{"compound": "Rh7Co2", "space_group": "P-31m", "method": "DFT (PBEsol)", "remark": "not the ground state", "net moment [μB per atom]": 0.44}
{"compound": "FeCr₂Se₄", "space_group": "C2/m, no. 12", "method": "OFR2", "net moment [μB per atom]": 0.86}
{"compound": "Mn₄CuS₈", "space_group": "F4̄3m, no. 216", "system": "(0 0 1) facet, 9.2 Å film", "method": "DFT (PBEsol)", "remark": "not the ground state; doubtful", "net moment [μB per atom]": 0.23}
{"compound": "LaTiGe", "space_group": "P4/nmm", "system": "(100) surface, 6.2 Å film", "method": "DFT (PBEsol)", "remark": "doubtful", "net moment [μB per atom]": 0.16}
{"compound": "MnAu₆Ag₂", "space_group": "C2/m, no. 12", "system": "(1 0 0) facet, 8.6 Å film", "method": "HSE06 hybrid DFT", "net moment [μB per atom]": 0.53}
{"compound": "Fe₇Ga₃", "space_group": "C2/m, no. 12", "system": "(1 0 0) facet, 12.7 Å film", "method": "HSE06 hybrid DFT", "net moment [μB per atom]": 1.96}
{"compound": "Fe₉Al₈In₄", "space_group": "P1, no. 1", "method": "DFT (PBEsol)", "net moment [μB per atom]": 0.75}
{"compound": "Ti₄Co₃Pd", "space_group": "R3̄m, no. 166", "system": "(112̄0) facet, 6.3 Å film", "method": "r2SCAN meta-GGA", "remark": "doubtful", "net moment [μB per atom]": 0.06}